Simulation summary

Compound, Space group, System, Method, Remark, Result
"S vacancy near the interface between amorphous HfO2 and monolayer MoS2, HfO2 on top", -, "1.5 Å into the monolayer MoS2 from interface 1, total charge 0, reaction: the S vacancy + H2 → 2 H on its cations", RPBE, one path at one site in one model; not checked against measurements, ΔE‡ (forward) 0.39 eV; energy of the transition state relative to the final state 0.79 eV; reaction energy ΔEr (EFS − EIS) -0.40 eV
Si–O bond cleavage in Si(OH)2F-OSiH3 (a cluster model of SiO2) by H3PO4 together with H3O⁺ in aqueous solution, -, "with 3 extra waters treated explicitly, 1 mol L⁻¹ preassembled etchant, via an associative path other than the lowest path identified", ωB97M-V/SMD//B3LYP-D4, this method missed its lab check, "ΔG‡(25 °C, largest rise from reactants or any earlier minimum) 71.1 kJ mol⁻¹"
Al3Ta, I4/mmm, "Cl on Al's site, the 2b Al site, D022 structure", LAK + defect scattering theory, "not checked against measurements; only the initial slope, as a whole at.% may add far less; spin-orbit coupling would change it", Tr(Δρ0)/(3c) (c → 0) 145 μΩ cm per at.%
Pca2_1 ZrO2 (101) slab in vacuum (8 cation layers), -, "polar axis along c, 3 HCl adsorbed on each surface per 37 Å² cell", r2SCAN+rVV10, not checked against measurements; it may have no barrier to the lower form; only metastable, mean bond length of OH bound to 2 cations (inside the film) 2.20 Å; mean Bader charge of OH bound to 2 cations (inside the film) -0.74 e
gaseous HfCp2H2, -, name: bis(cyclopentadienyl)dihydridohafnium, ωB97M-V//ωB97X-D3(BJ), -, proportion of Hf 5d character in the extra electron's orbital in the optimised anion structure 64 %; proportion of C 2p character in the extra electron's orbital in the optimised anion structure 30 %; excess-electron orbital weight outside the occupied free-atom shells (relaxed anion) 5 %; rms radius of the anion orbital holding the extra electron after geometry relaxation 2.1 Å
vanadium aluminum carbide, P6_3/mmc, Co hopping between interstitial positions, PBEsol on r2SCAN geometries, not checked against measurements, "migration energy in the (001) plane 0.44 eV; upper bound on the barrier to 3D long-range migration, Em 5.11 eV; highest saddle-point energy along the Co diffusion path relative to bulk Co 2.53 eV"
rock salt GaN with Sc on 16.7% of the cation sites, -, "stress-free, one quasi-random Ga40Sc8N48 cell", DFT (PBEsol), the same calculation in r2SCAN+rVV10 missed its lab check, E − Ewz 566.4 meV per formula unit
sapphire (alumina), -, "Nb_Al center, [defect] = 1×10²⁰ cm⁻³, q = +2, ignoring scattering from mobile carriers", PBEsol (partly with r2SCAN force constants) + T-matrix and Boltzmann transport, the same calculation in r2SCAN missed its lab check on dopants that give free carriers; the defect's scattering is probably a little low; may not be converged in the phonon mesh, in-plane (⊥ c) lattice thermal conductivity at room temperature 26.2 W/mK; lattice contribution to the thermal conductivity in the c direction at room temperature 26.1 W/mK
aluminum, Fm-3m, "non-close-packed step running along [11-2] on the (111) surface, no reconstruction, monolayer-high, from the (465) vicinal surface with 14.2 Å wide terraces", LDA on rescaled PBEsol geometries, the same calculation in r2SCAN+rVV10 missed its lab check, step formation energy E_step per unit cell along the step 449 meV; E_step per unit length 91.8 meV/Å
CoCl⁻ + F dissociation channel of electron attachment to an isolated CoFCl molecule, -, -, CCSD(T)//ωB97X-D3(BJ), not checked against measurements, thermodynamic threshold energy at 0 K 3.74 eV
R-stacked bilayer MoSe2 sliding from the AbA BcB to the AbA CaC configuration, -, "stacking listed bottom to top, anions in uppercase", optB86b-vdW, not checked against measurements, lattice parameter fixed to that of the isolated monolayer 3.291 Å; change in the potential step ΔV = V(vacuum above) − V(vacuum below) 104.5 mV; reversible 2D polarisation P⊥ (half the absolute change in perpendicular dipole moment per unit area) 0.463 pC/m; 2D stiffness coefficient C11 of a single layer 116.4 N/m; 2D stiffness coefficient C12 of a single layer 25.3 N/m
gas-phase reaction SiF3(iPr-amd) → SiF3 + iPr-amd, -, "iPr-amd: N,N'-diisopropylacetamidinato", a collision-limit estimate on CCSD(T)//PBE0-D3(BJ), not checked against measurements, upper limit of log10 k∞ (k∞ in s⁻¹) at 200 °C -30.6; upper limit of log10 k∞ (k∞ in s⁻¹) at 300 °C -21.6; upper limit of log10 k∞ (k∞ in s⁻¹) at 400 °C -15.4
IrAl, Pm-3m, -, r2SCAN meta-GGA, -, Bader charge of Ir (on the site beside 8 Al and 6 Ir) -2.24 e; Bader charge of Al (on the site beside 8 Ir and 6 Al) 2.24 e
H-covered Si(001)-2×1 with rebonded SB steps, -, "reaction BCl3(g) + H* → BCl2* + HCl(g) (exchange with a surface group; the two bonds swap partners) at a surface Si atom that is rebonded to a step, slab model with a 4.73 nm² lateral cell", HSE06-D3(BJ)//r2SCAN+rVV10, not checked against measurements, "energy barrier measured from the adsorbed state 1.41 eV; ΔETS with reactants at infinite separation as reference 1.02 eV; Eb,rev referenced to the adsorbed products 0.76 eV; overall kinetic barrier for reaction and desorption (largest cumulative climb between any state and a later one) 1.41 eV"
first intermediate in HF-induced Ga–As bond rupture in water for a Ga(OH)2(H2O)–AsH2 cluster representing GaAs, -, "3 further explicit waters, etchant at 1 mol/L, a path on which the metal first binds the new group; at this point: with the bond whole and a new group other than water on the metal", B3LYP-D4/C-PCM, -, length of the Ga–As bond to the leaving group 2.421 Å; length of the new Ga-F bond 1.845 Å; angle between the newly bound group and the leaving group at the reaction center 120 deg
amorphous oxide with a metal composition of In:Ga:Zn = 1:3:2, -, "O atom (bonded to 2 In and 1 Ga; 3.71 Å from the defect) at an O vacancy holding one H (charge +1; as H on metal; the missing O was bonded to 2 Ga and 1 Zn; nearest metals Ga at 1.9 Å, Zn at 1.9 Å, Ga at 2.4 Å, Ga at 3.7 Å and Zn at 3.9 Å)", LAK on r2SCAN geometries, such values missed their lab check; a learned potential made the glass, ¹⁷O quadrupolar coupling constant C_Q -3.68 MHz
diniobium nitride, P-31m, "Ni diffusion by exchange with a vacancy, Nb sublattice, paired with V_Nb, rich limits at the elemental references or the onset of spontaneous vacancy formation, other compounds not considered", r2SCAN meta-GGA, this method missed its lab check; diffusion in real samples may be far faster, "Ea for diffusion, equilibrium cv, Nb-rich 5.48 eV; Ea for diffusion, equilibrium cv, N-rich 3.90 eV"
In4Rh2Hf5, Pbam, "after r2SCAN structural relaxation, unit cell with c < a < b", DFT (PBEsol), -, "ballistic-limit conductance per cross-sectional area, current crossing the (001) plane 0.368 ×10¹⁵ S/m²; ballistic-limit conductance per cross-sectional area, current crossing the (100) plane 0.139 ×10¹⁵ S/m²; ballistic-limit conductance per cross-sectional area, current crossing the (010) plane 0.0846 ×10¹⁵ S/m²; ballistic-limit conductance per cross-sectional area, current crossing the (110) plane 0.132 ×10¹⁵ S/m²; ballistic-limit conductance per cross-sectional area, current crossing the (101) plane 0.342 ×10¹⁵ S/m²; ballistic-limit conductance per cross-sectional area, current crossing the (011) plane 0.362 ×10¹⁵ S/m²"
wz-Ga0.75Sc0.25N with a cation-site B concentration of 12.5%, -, "cell and ions relaxed to zero stress, single Ga30Sc12B6N48 SQS cell", r2SCAN+rVV10, -, CN_eff(N) 3.0; average bond distance of N to its bonded neighbors 1.837 Å
bare Ru(0001), -, "ordered monolayer of the carboxylic acid C3H6O2 (R-COOH → RCOO* + ½ H2, R = ethyl), 5.29 molecules per nm², 1 per cell", rev-vdW-DF2, not checked against measurements, monolayer formation energy per molecule from the uncoated substrate and the vapor (negative values favorable) -1.48 eV; SAM formation energy per area vs the unfunctionalized surface and gas-phase precursor (favorable when negative) -7.8 eV/nm²; work function of the bare surface 5.33 eV
CH3 adsorbed on Sc/Si-terminated ScSi(010) (axes c < a < b), -, -, optB88-vdW//rev-vdW-DF2, the same calculation in rev-vdW-DF2 missed its lab check on binding energies; the program warned about an electronic state, free energy of adsorption with harmonic vibrational contributions at 200 °C and 10 Pa -1.17 eV; free energy of adsorption with harmonic vibrational contributions at 300 °C and 10 Pa -0.95 eV; free energy of adsorption with harmonic vibrational contributions at 400 °C and 10 Pa -0.72 eV
amorphous In-Zn mixed oxide with a molar In-to-Zn ratio of 1:3, -, "O atom (bonded to 1 In and 3 Zn; 3.20 Å from the defect) at interstitial H (charge -1; as H on metal; nearest metals Zn at 1.6 Å, Zn at 1.8 Å, In at 2.2 Å, Zn at 2.6 Å and Zn at 3.4 Å)", r2SCAN meta-GGA, "such values missed their lab check; a learned potential made the glass; usually not the lowest form at this charge; includes a lasting rearrangement of the glass; the sign means little, as η is near 1", ¹⁷O quadrupolar coupling constant C_Q 1.94 MHz; quadrupolar asymmetry parameter ηQ 1
"(0001) face of low quartz (α-SiO2), terminated by geminal silanols at 9.7 per nm²", -, "C atom (in C12H33HfN4; bonded to 3 H and C; C-C 1.53 Å; one of 3 alike) of reacted Hf(NEtMe)4 (turned into C12H33HfN4 (with H from the slab, on O)), adsorption density 0.70 nm⁻²", r2SCAN on r2SCAN+rVV10 geometries, other products may be lower, "net Bader charge of the carbon atom in the ground state 0.01 e; Bader charge on C in the core-hole state, including the charge of the hole -1.11 e; adsorbate's uptake of Bader electrons in response to core ionisation (overstates the charge transfer) 0.07"
rebonded SB-stepped Si(001)-2×1 surface (otherwise bare), -, "reaction Br* + H* → HBr(g) (recombinative desorption) at two neighbouring rebonded atoms at a step's foot (Si-Br and Ge-H), slab model with a 4.73 nm² lateral cell", HSE06-D3(BJ)//r2SCAN+rVV10, "r2SCAN+rVV10 missed its lab check on barriers; a structure isn't fully relaxed; no saddle was found; the steps were kept buckled, though a level form with spins is lower in some methods", activation energy barrier (Ea) 2.68 eV